Crystal  Symmetry  Method  Result
BaRh2In9  P6/mmm  r2SCAN  per-atom electron population of the occupied Ba(5p) states 6.0; E$_{F}$-referenced center of mass of the occupied Ba 5p partial DOS -14.80 eV; per-atom electron population of the occupied Rh(4d) states 8.4; E$_{F}$-referenced center of mass of the occupied Rh 4d partial DOS -2.91 eV; per-atom electron population of the occupied In(5s) states 1.1; E$_{F}$-referenced center of mass of the occupied In 5s partial DOS -5.81 eV
Ca2Ag5Zn2Al  P4/mbm  r2SCAN  electronic DOS at the Fermi energy 0.37 per eV per atom
monoclinic CoSn$_{3}$Te  P2$_{1}$  r2SCAN+rVV10  ΔH$_{f}$ 0.0 eV/atom
tetragonal Ag$_{2}$VSe$_{4}$  P$\bar{4}$2m  r2SCAN+rVV10  bare conduction-electron plasma energy E$_{p}$ 2.20 eV; smallest principal Drude plasma energy ħω_p 2.08 eV; energy of the lowest plasmon mode 12.66 eV; solar absorptance α$_{s}$ (opaque) 72 %; visible transmittance T$_{vis}$ at a film thickness of 10 nm 55 %; hyperbolic bandwidth 0.00 eV
orthorhombic CrCm$_{2}$SbO$_{7}$  Imma  r2SCAN+U  average QTAIM atomic volume of Cr 8.2 Å³; mean Bader volume per curium atom 16.6 Å³; average QTAIM atomic volume of Sb 9.1 Å³; average QTAIM atomic volume of O 12.8 Å³
trigonal Y$_{2}$Cu$_{7}$Al$_{12}$  P$\bar{3}$  r2SCAN  ε$_{2}$^inter(0.5 eV) 88; ε$_{2}$^inter(0.75 eV) 57; ε$_{2}$^inter(1 eV) 45; ε$_{2}$^inter(1.25 eV) 46; ε$_{2}$^inter(1.5 eV) 39; ε$_{2}$^inter(2 eV) 30
triclinic C$_{4}$H$_{6}$N$_{4}$O$_{7}$  P$\bar{1}$  r2SCAN+rVV10  average QTAIM atomic volume of C 6.6 Å³; average QTAIM atomic volume of H 4.5 Å³; average QTAIM atomic volume of O 14.9 Å³; average QTAIM atomic volume of N 8.5 Å³
tetragonal LiCeSb$_{2}$  P4/nmm  r2SCAN+rVV10  V/N 25 A^3/atom
orthorhombic Pd$_{3}$PtAg$_{4}$  Immm  r2SCAN  D(E$_{F}$) with spin-orbit interaction 0.47 per eV per atom
orthorhombic VFePt$_{2}$  Pmmn  r2SCAN  modulus of elasticity in shear 102 GPa; E-modulus 263 GPa; Poisson's ratio ν 0.29; density 14.7 g cm⁻³; bulk modulus −V(∂P/∂V) 208 GPa; universal anisotropy factor A$_{U}$ 0.43
Ca2La6CoRu  Fm-3m  r2SCAN  average QTAIM charge of Ca 0.58 e; average QTAIM charge of La 0.42 e; average QTAIM charge of Co -1.72 e; average QTAIM charge of Ru -1.94 e
cubic Ba$_{4}$SiP$_{4}$  P$\bar{4}$3n  r2SCAN+rVV10  B/G 1.97; P-wave velocity V$_{P}$ 4.25 km/s; transverse sound velocity 2.34 km/s; average elastic wave velocity v$_{m}$ 2.60 km/s; Debye temperature 248 K; minimal lattice thermal conductivity (k$_{min}$) 0.51 W/mK